According to DFT-PBEsol, MgNbRh2 (space group P4/mmm, No. 123) has a ⟨ρλ⟩ (orientational average) of 8.138 10⁻¹⁶ Ω m², a resistivity–mean free path product in the basal plane of 9.094 10⁻¹⁶ Ω m², a ρ0 × λ (∥ c) of 6.725 10⁻¹⁶ Ω m², a VRH Poisson's ratio of 0.344, a speed of sound (longitudinal, polycrystalline) of 4.936 km s⁻¹ and a speed of sound (shear waves, polycrystal) of 2.406 km s⁻¹. At the DFT-PBEsol level, TiCuAl (space group Imma, No. 74) shows a ⟨ρλ⟩ (orientational average) of 12.55 10⁻¹⁶ Ω m², a VRH Poisson's ratio of 0.242, a speed of sound (longitudinal, polycrystalline) of 6.767 km s⁻¹, a speed of sound (shear waves, polycrystal) of 3.949 km s⁻¹ and an elastic-constant Debye temperature TD of 538.5 K. According to DFT-PBEsol, LaPtP (space group P-6m2) has a ⟨ρλ⟩ (orientational average) of 27.99 10⁻¹⁶ Ω m², a resistivity–mean free path product in the basal plane of 28.82 10⁻¹⁶ Ω m², a ρ0 × λ (∥ c) of 26.46 10⁻¹⁶ Ω m², a VRH Poisson's ratio of 0.329, a speed of sound (longitudinal, polycrystalline) of 4.399 km s⁻¹ and a speed of sound (shear waves, polycrystal) of 2.222 km s⁻¹. According to DFT-PBEsol, Ti3NbCu2 (space group P4/mmm) (on the lattice of Ti3NbPd2) has a ⟨ρλ⟩ (orientational average) of 8.303 10⁻¹⁶ Ω m², a resistivity–mean free path product in the basal plane of 7.129 10⁻¹⁶ Ω m² and a ρ0 × λ (∥ c) of 12.38 10⁻¹⁶ Ω m². At the DFT-PBEsol level, TaPd2In (space group P4/mmm) shows a ⟨ρλ⟩ (orientational average) of 8.480 10⁻¹⁶ Ω m², a resistivity–mean free path product in the basal plane of 7.634 10⁻¹⁶ Ω m², a ρ0 × λ (∥ c) of 10.89 10⁻¹⁶ Ω m², a VRH Poisson's ratio of 0.351, a speed of sound (longitudinal, polycrystalline) of 4.390 km s⁻¹ and a speed of sound (shear waves, polycrystal) of 2.104 km s⁻¹. At the DFT-PBEsol level, NbRu2 (space group I4/mmm) shows a ⟨ρλ⟩ (orientational average) of 8.282 10⁻¹⁶ Ω m², a resistivity–mean free path product in the basal plane of 6.755 10⁻¹⁶ Ω m², a ρ0 × λ (∥ c) of 15.11 10⁻¹⁶ Ω m², a VRH Poisson's ratio of 0.372, a speed of sound (longitudinal, polycrystalline) of 5.768 km s⁻¹ and a speed of sound (shear waves, polycrystal) of 2.606 km s⁻¹. According to DFT-PBEsol, Ti2MoSb (space group P4/mmm, No. 123) has a ⟨ρλ⟩ (orientational average) of 10.57 10⁻¹⁶ Ω m², a resistivity–mean free path product in the basal plane of 11.53 10⁻¹⁶ Ω m², a ρ0 × λ (∥ c) of 9.072 10⁻¹⁶ Ω m², a VRH Poisson's ratio of 0.312, a speed of sound (longitudinal, polycrystalline) of 5.656 km s⁻¹ and a speed of sound (shear waves, polycrystal) of 2.959 km s⁻¹. At the DFT-PBEsol level, Sc2AgZn (space group P4/mmm, No. 123) shows a ⟨ρλ⟩ (orientational average) of 14.27 10⁻¹⁶ Ω m², a resistivity–mean free path product in the basal plane of 12.11 10⁻¹⁶ Ω m², a ρ0 × λ (∥ c) of 22.21 10⁻¹⁶ Ω m², a VRH Poisson's ratio of 0.293, a speed of sound (longitudinal, polycrystalline) of 4.944 km s⁻¹ and a speed of sound (shear waves, polycrystal) of 2.675 km s⁻¹. At the DFT-PBEsol level, MoRuAl (space group I4mm, No. 107) shows a ⟨ρλ⟩ (orientational average) of 11.79 10⁻¹⁶ Ω m², a resistivity–mean free path product in the basal plane of 11.74 10⁻¹⁶ Ω m², a ρ0 × λ (∥ c) of 11.91 10⁻¹⁶ Ω m², a VRH Poisson's ratio of 0.272, a speed of sound (longitudinal, polycrystalline) of 6.710 km s⁻¹ and a speed of sound (shear waves, polycrystal) of 3.756 km s⁻¹. At the DFT-PBEsol level, MgNbPt2 (space group P4/mmm, No. 123) shows a ⟨ρλ⟩ (orientational average) of 12.59 10⁻¹⁶ Ω m², a resistivity–mean free path product in the basal plane of 12.66 10⁻¹⁶ Ω m², a ρ0 × λ (∥ c) of 12.45 10⁻¹⁶ Ω m², a VRH Poisson's ratio of 0.268, a speed of sound (longitudinal, polycrystalline) of 4.760 km s⁻¹ and a speed of sound (shear waves, polycrystal) of 2.678 km s⁻¹. At the DFT-PBEsol level, PtAu2Zn (space group I-4m2, No. 119) shows a ⟨ρλ⟩ (orientational average) of 11.56 10⁻¹⁶ Ω m², a resistivity–mean free path product in the basal plane of 15.26 10⁻¹⁶ Ω m², a ρ0 × λ (∥ c) of 7.790 10⁻¹⁶ Ω m² and a VRH Poisson's ratio of 0.434. At the DFT-PBEsol level, ScPdAuSn (space group F-43m, No. 216) shows a ⟨ρλ⟩ (orientational average) of 12.99 10⁻¹⁶ Ω m². According to DFT (LDA), trigonal BaSi2 (space group P-3m1) (-2.25% biaxial strain in the (11-20) plane, other dimensions held) (remark: doubtful) has a ⟨ρλ⟩ (orientational average) of 21.66 10⁻¹⁶ Ω m². At the DFT-PBEsol level, TaRhRu2 (space group I-4m2) shows a ⟨ρλ⟩ (orientational average) of 6.900 10⁻¹⁶ Ω m², a resistivity–mean free path product in the basal plane of 6.581 10⁻¹⁶ Ω m², a ρ0 × λ (∥ c) of 7.639 10⁻¹⁶ Ω m², a VRH Poisson's ratio of 0.287, a speed of sound (longitudinal, polycrystalline) of 5.936 km s⁻¹ and a speed of sound (shear waves, polycrystal) of 3.242 km s⁻¹. According to DFT-PBEsol, Ta2InAl (space group I-4m2) has a ⟨ρλ⟩ (orientational average) of 12.75 10⁻¹⁶ Ω m², a resistivity–mean free path product in the basal plane of 18.70 10⁻¹⁶ Ω m², a ρ0 × λ (∥ c) of 7.787 10⁻¹⁶ Ω m² and a VRH Poisson's ratio of 0.349. According to DFT-PBEsol, MgAuZn2 (space group I-4m2, No. 119) has a ⟨ρλ⟩ (orientational average) of 10.80 10⁻¹⁶ Ω m², a resistivity–mean free path product in the basal plane of 10.15 10⁻¹⁶ Ω m², a ρ0 × λ (∥ c) of 12.40 10⁻¹⁶ Ω m², a VRH Poisson's ratio of 0.370, a speed of sound (longitudinal, polycrystalline) of 3.710 km s⁻¹ and a speed of sound (shear waves, polycrystal) of 1.687 km s⁻¹. According to DFT-PBEsol, HfTiOS (space group R3m) has a ⟨ρλ⟩ (orientational average) of 12.31 10⁻¹⁶ Ω m², a resistivity–mean free path product in the basal plane of 11.01 10⁻¹⁶ Ω m², a ρ0 × λ (∥ c) of 16.16 10⁻¹⁶ Ω m², a VRH Poisson's ratio of 0.279, a speed of sound (longitudinal, polycrystalline) of 5.986 km s⁻¹ and a speed of sound (shear waves, polycrystal) of 3.316 km s⁻¹. At the DFT-PBEsol level, HfVAl2 (space group P4/mmm, No. 123) shows a ⟨ρλ⟩ (orientational average) of 11.36 10⁻¹⁶ Ω m², a resistivity–mean free path product in the basal plane of 11.17 10⁻¹⁶ Ω m², a ρ0 × λ (∥ c) of 11.74 10⁻¹⁶ Ω m², a VRH Poisson's ratio of 0.264, a speed of sound (longitudinal, polycrystalline) of 5.582 km s⁻¹ and a speed of sound (shear waves, polycrystal) of 3.163 km s⁻¹. At the DFT-PBEsol level, ZrIn2Ga (space group P4/mmm, No. 123) shows a ⟨ρλ⟩ (orientational average) of 13.60 10⁻¹⁶ Ω m², a resistivity–mean free path product in the basal plane of 13.44 10⁻¹⁶ Ω m², a ρ0 × λ (∥ c) of 13.94 10⁻¹⁶ Ω m², a VRH Poisson's ratio of 0.294, a speed of sound (longitudinal, polycrystalline) of 4.313 km s⁻¹ and a speed of sound (shear waves, polycrystal) of 2.330 km s⁻¹. At the DFT-PBEsol level, Sc2AsSe (space group P4/mmm, No. 123) shows a ⟨ρλ⟩ (orientational average) of 15.22 10⁻¹⁶ Ω m², a resistivity–mean free path product in the basal plane of 15.28 10⁻¹⁶ Ω m², a ρ0 × λ (∥ c) of 15.10 10⁻¹⁶ Ω m², a VRH Poisson's ratio of 0.239, a speed of sound (longitudinal, polycrystalline) of 5.774 km s⁻¹ and a speed of sound (shear waves, polycrystal) of 3.381 km s⁻¹. According to DFT-PBEsol, RuRh3 (space group P4/mmm, No. 123) has a ⟨ρλ⟩ (orientational average) of 3.832 10⁻¹⁶ Ω m², a resistivity–mean free path product in the basal plane of 3.573 10⁻¹⁶ Ω m², a ρ0 × λ (∥ c) of 4.482 10⁻¹⁶ Ω m², a VRH Poisson's ratio of 0.245, a speed of sound (longitudinal, polycrystalline) of 6.657 km s⁻¹ and a speed of sound (shear waves, polycrystal) of 3.869 km s⁻¹. According to DFT-PBEsol, YPt2Pd (space group P4/mmm, No. 123) has a ⟨ρλ⟩ (orientational average) of 11.44 10⁻¹⁶ Ω m², a resistivity–mean free path product in the basal plane of 10.78 10⁻¹⁶ Ω m², a ρ0 × λ (∥ c) of 13.05 10⁻¹⁶ Ω m², a VRH Poisson's ratio of 0.311, a speed of sound (longitudinal, polycrystalline) of 4.412 km s⁻¹ and a speed of sound (shear waves, polycrystal) of 2.310 km s⁻¹. At the DFT-PBEsol level, Y2AgSn (space group P4/mmm, No. 123) shows a ⟨ρλ⟩ (orientational average) of 14.63 10⁻¹⁶ Ω m², a resistivity–mean free path product in the basal plane of 13.28 10⁻¹⁶ Ω m², a ρ0 × λ (∥ c) of 18.37 10⁻¹⁶ Ω m², a VRH Poisson's ratio of 0.344, a speed of sound (longitudinal, polycrystalline) of 3.900 km s⁻¹ and a speed of sound (shear waves, polycrystal) of 1.900 km s⁻¹. At the DFT-PBEsol level, ZrCuAg (space group I4mm) shows a ⟨ρλ⟩ (orientational average) of 22.39 10⁻¹⁶ Ω m², a resistivity–mean free path product in the basal plane of 17.21 10⁻¹⁶ Ω m², a ρ0 × λ (∥ c) of 56.30 10⁻¹⁶ Ω m² and a VRH Poisson's ratio of 0.410. At the DFT-PBEsol level, NiAuAl2 (space group P3m1, No. 156) shows a ⟨ρλ⟩ (orientational average) of 9.666 10⁻¹⁶ Ω m², a resistivity–mean free path product in the basal plane of 9.927 10⁻¹⁶ Ω m², a ρ0 × λ (∥ c) of 9.183 10⁻¹⁶ Ω m², a VRH Poisson's ratio of 0.374, a speed of sound (longitudinal, polycrystalline) of 4.466 km s⁻¹ and a speed of sound (shear waves, polycrystal) of 2.003 km s⁻¹. According to DFT-PBEsol, Mo2Ga (space group I4/mmm, No. 139) has a ⟨ρλ⟩ (orientational average) of 9.384 10⁻¹⁶ Ω m², a resistivity–mean free path product in the basal plane of 9.970 10⁻¹⁶ Ω m², a ρ0 × λ (∥ c) of 8.396 10⁻¹⁶ Ω m², a VRH Poisson's ratio of 0.310, a speed of sound (longitudinal, polycrystalline) of 5.953 km s⁻¹ and a speed of sound (shear waves, polycrystal) of 3.125 km s⁻¹. According to DFT-PBEsol, TaZnPtNi (space group I-4m2, No. 119) has a ⟨ρλ⟩ (orientational average) of 14.07 10⁻¹⁶ Ω m², a resistivity–mean free path product in the basal plane of 10.32 10⁻¹⁶ Ω m², a ρ0 × λ (∥ c) of 51.36 10⁻¹⁶ Ω m² and a VRH Poisson's ratio of 0.406. At the DFT-PBEsol level, ZrNi2Cu (space group P4/mmm, No. 123) shows a ⟨ρλ⟩ (orientational average) of 14.95 10⁻¹⁶ Ω m², a resistivity–mean free path product in the basal plane of 12.04 10⁻¹⁶ Ω m², a ρ0 × λ (∥ c) of 28.90 10⁻¹⁶ Ω m², a VRH Poisson's ratio of 0.330, a speed of sound (longitudinal, polycrystalline) of 5.497 km s⁻¹ and a speed of sound (shear waves, polycrystal) of 2.769 km s⁻¹. According to DFT-PBEsol, ZrZn2Ge (space group P4/mmm) has a ⟨ρλ⟩ (orientational average) of 12.61 10⁻¹⁶ Ω m², a resistivity–mean free path product in the basal plane of 12.06 10⁻¹⁶ Ω m², a ρ0 × λ (∥ c) of 13.85 10⁻¹⁶ Ω m², a VRH Poisson's ratio of 0.265, a speed of sound (longitudinal, polycrystalline) of 5.117 km s⁻¹ and a speed of sound (shear waves, polycrystal) of 2.895 km s⁻¹. According to DFT (r2SCAN), Ba2CuSi (space group R3m, No. 160) (on the lattice of Ba2PtSi) (remark: doubtful: two programs disagree under PBEsol) has a ⟨ρλ⟩ (orientational average) of 30.54 10⁻¹⁶ Ω m² and a resistivity–mean free path product in the basal plane of 24.71 10⁻¹⁶ Ω m². At the DFT-PBEsol level, Y2ZnAl (space group P4/mmm) shows a ⟨ρλ⟩ (orientational average) of 19.63 10⁻¹⁶ Ω m², a resistivity–mean free path product in the basal plane of 17.87 10⁻¹⁶ Ω m², a ρ0 × λ (∥ c) of 24.46 10⁻¹⁶ Ω m², a VRH Poisson's ratio of 0.248, a speed of sound (longitudinal, polycrystalline) of 4.937 km s⁻¹ and a speed of sound (shear waves, polycrystal) of 2.859 km s⁻¹. According to DFT-PBEsol, InGa2Zn (space group R-3m, No. 166) has a ⟨ρλ⟩ (orientational average) of 7.321 10⁻¹⁶ Ω m², a resistivity–mean free path product in the basal plane of 6.678 10⁻¹⁶ Ω m², a ρ0 × λ (∥ c) of 9.066 10⁻¹⁶ Ω m², a VRH Poisson's ratio of 0.388, a speed of sound (longitudinal, polycrystalline) of 3.263 km s⁻¹ and a speed of sound (shear waves, polycrystal) of 1.394 km s⁻¹.